The point defect Hf_Ta in FeRuTaSc in #216 (1/8 substitution) was studied in DFT-PBEsol (remark: doubtful), where its density of states within about 0.4 eV of the Fermi level equals 0.312 states/eV per atom.